Simulation summary

[PBEsol] La3PAs2 (space group Immm) (remark: without LO-TO splitting): ω_max(Γ) = 224 cm^-1
[PET-MAD-S 1.6 (machine-learned potential)] TaWGe (space group P-62m) (remark: without LO-TO splitting): ω_max(Γ) = 301 cm^-1
[PBEsol] Zn5S4Te (space group I-4) (remark: without LO-TO splitting): ω_max(Γ) = 326 cm^-1
[PBEsol] Ba2Ta2O7 (space group C2/m) (remark: without LO-TO splitting): ω_max(Γ) = 912 cm^-1
[PBEsol] Co3Ni (space group Pmmn) (remark: without LO-TO splitting): ω_max(Γ) = 309 cm^-1
[PBEsol] Ca5Ag (space group C2/m) (remark: without LO-TO splitting): ω_max(Γ) = 173 cm^-1
[PET-OMat-S (machine-learned potential)] SrPd4In6 (space group I-42m) (remark: without LO-TO splitting): ω_max(Γ) = 194 cm^-1
[PET-MAD-S 1.6 (machine-learned potential)] AgSn4 (space group P4/nbm) (remark: without LO-TO splitting): ω_max(Γ) = 129 cm^-1
[MACE-MPA-0 (machine-learned potential)] CaPdNiP2 (space group I-4m2) (remark: without LO-TO splitting): ω_max(Γ) = 370 cm^-1
[PBEsol] CaV3O8 (space group C2/m) (remark: without LO-TO splitting): ω_max(Γ) = 956 cm^-1
[PET-MAD-S 1.6 (machine-learned potential)] CsRbBi2S4 (space group C2) (remark: without LO-TO splitting): ω_max(Γ) = 304 cm^-1
[rigid-ion Morse (force field)] SrCa2O3 (space group P-3m1) (remark: without LO-TO splitting): ω_max(Γ) = 542 cm^-1